Calculated properties

intermetallic Mg4Pt2GaSn [P-6m2], +0.5% [1-100] uniaxial strain by SevenNet-0 (machine-learned potential) => E(ε) − E(0) 0.085 meV atom⁻¹, uniaxial stress (tension positive) 0.290 GPa